| Formula | Space group | System | Functional | Remark | Result |
|---|---|---|---|---|---|
| VW2Si6 | C222 | - | r²SCAN | - | calculated band gap 0.00 eV |
| CaMg2AgAu4 | R-3m | - | r²SCAN | metallic, and in good metals electrons carry most of the heat | bulk over shear modulus 3.30; longitudinal sound speed 2.75 km/s; transverse sound speed 1.28 km/s; mean sound speed 1.44 km/s; Debye temperature 158 K; minimum lattice thermal conductivity 0.40 W/(m K) |
| Cu2NiTe3 | P21/m | - | r²SCAN+rVV10 | - | field gradient Vzz (Ni) 2.15 ×10²¹ V/m²; field gradient's asymmetry (Ni) 0.23; quadrupole coupling size (Ni) 8.44 MHz; highest NQR line (Ni) 4.25 MHz |
| RbLiFe2Cl8 | C2/m | - | HSE06 | - | calculated band gap 3.54 eV |
| Sr2CrO3Cl | P4/nmm | - | r²SCAN+U | - | mean spins with what they induce (Cr) 3 μB |
| La6NiPt2 | P2_1/c | - | r²SCAN | - | nearest neighbours (La–Ni) 2.69 Å; nearest neighbours (La–Pt) 2.94 Å |
| Dy4CrGa12 | Im-3m | - | r²SCAN | metallic, and in good metals electrons carry most of the heat | bulk over shear modulus 1.59; longitudinal sound speed 4.29 km/s; transverse sound speed 2.51 km/s; mean sound speed 2.78 km/s; Debye temperature 313 K; minimum lattice thermal conductivity 0.74 W/(m K) |
| Rb3CdBr5 | I4/mcm | - | HSE06 | - | calculated band gap 4.10 eV |
| La2PbSb | Cmcm | - | r²SCAN+rVV10 | - | interband ε2 (3 eV) 13; interband ε2 (5 eV) 9.1 |
| Sr2ZnAl | Amm2 | - | r²SCAN | - | volume 32.4 Å³ per atom |
| LaScZn2Ga2 | P-3m1 | - | r²SCAN | - | field gradient Vzz (Ga) 4.05 ×10²¹ V/m²; field gradient's asymmetry (Ga) 0.00; quadrupole coupling size (Ga) 16.7 MHz; highest NQR line (Ga) 8.37 MHz |
| Sr2Au4Ga3Sb | P-4m2 | - | r²SCAN | - | plasma frequency 4.63 eV; rms Fermi velocity 6.33 ×10⁵ m/s; resistivity times mean free path 15.7 ×10⁻¹⁶ Ω m²; lowest plasma frequency 2.95 eV; highest plasma frequency 5.27 eV; resistivity times mean free path along best axis 12.0 ×10⁻¹⁶ Ω m² |
| Ba2Au6SnSb | C2/m | 121Sb Mössbauer spectrum | r²SCAN | - | isomer shift against InSb (Sb) -0.42 mm/s; quadrupole coupling (Sb) -9.65 mm/s; field gradient Vzz (Sb) 22.0 ×10²¹ V/m²; field gradient's asymmetry (Sb) 0.58 |
| Sc2Pt4AlSi | Amm2 | - | r²SCAN | - | interband ε2 (3 eV) 15; interband ε2 (5 eV) 11 |
| Al2CrCl8 | Pca2_1 | - | r²SCAN+U+rVV10 | - | nearest neighbours (Al–Cl) 2.09 Å; nearest neighbours (Cr–Cl) 2.42 Å |
| CaFeP2O7 | P-1 | - | r²SCAN+U | - | Curie Weiss temperature -15 K |
| Y2Co5B2 | Cmcm | - | r²SCAN | - | formation energy -0.28 eV per atom |
| Zr3Tc2Al | P4/mmm | - | r²SCAN | - | states at the Fermi level per eV per atom of its element (Zr 4d) 0.44; states at the Fermi level per eV per atom of its element (Tc 4d) 0.36; states at the Fermi level per eV per atom of its element (Al 3p) 0.24 |
| GeO2 | I-42d | - | r²SCAN | - | mean Bader charge (Ge) 2.54 e; mean Bader charge (O) -1.27 e |
| RaEu2NiO5 | Immm | - | HSE06 | - | calculated least direct gap 2.59 eV |
| MgCuP | P4/nmm | - | r²SCAN | - | gap slope with pressure 4.4 meV/GPa; calculated gap slope with log volume -0.44 eV; calculated least direct gap slope with log volume -5.80 eV; hydrostatic bulk modulus 99.5 GPa |
| Ce5AgSn3 | P6_3/mcm | - | r²SCAN | - | calculated band gap 0.00 eV |
| MgBe2P2 | P-3m1 | - | r²SCAN | - | distance to the next valence band 0.00 eV |
| Ba2Ni2Zn7 | P-1 | - | r²SCAN | - | field gradient Vzz (Ba) -8.63 ×10²¹ V/m²; field gradient's asymmetry (Ba) 0.59; quadrupole coupling size (Ba) 49.2 MHz; highest NQR line (Ba) 26.0 MHz; field gradient Vzz (Ni) -2.10 ×10²¹ V/m²; field gradient's asymmetry (Ni) 0.37 |